chalcopyrite copper gallium diselenide [I-42d], (110) surface plane, film thickness 4.0 Å | rSCAN | ionization energy: 5.79 eV
Rb2PBr5 [I4mm], (100) surface plane, film thickness 19.3 Å | GGA-PBEsol | ionization energy: 5.76 eV
zinc indium oxide Zn2In2O5 [R3m], (11-20) surface plane, film thickness 3.4 Å | HSEsol+SOC | ionization energy: 6.72 eV
monoclinic germania [P21/c], (001) surface plane, film thickness 4.4 Å | HSE06 hybrid DFT | ionization energy: 8.18 eV
indium aluminum arsenide In2AlAs3 [C2], (100) surface plane, film thickness 12.6 Å | BLYP | ionization energy: 4.73 eV
Cd3Zn2S3Te2 [I-4m2], (100) surface plane, film thickness 6.3 Å | r2SCAN meta-GGA | ionization energy: 5.35 eV
barium hafnium selenide BaHfSe3 [Cmcm], (010) surface plane, film thickness 10.7 Å | HISS+SOC | ionization energy: 5.19 eV
RuSeTe [P21/c], (001) surface, 12.3 Å film | HISS+SOC | ionization energy: 5.48 eV
ordered Cd0.4Zn0.6S [C2], (100) surface plane, film thickness 13.2 Å | HSE06 hybrid DFT | ionization energy: 6.28 eV
cadmium zinc sulfide CdZn2S3 [R3m], (11-20) surface plane, film thickness 7.8 Å | vdW-DF2 | ionization energy: 6.44 eV
InHBr [C2/m], (001) surface plane, film thickness 8.9 Å | MVS | ionization energy: 5.54 eV
Y2ScN3 [Immm], (010) surface, 4.8 Å film | GGA-PBEsol | ionization energy: 3.00 eV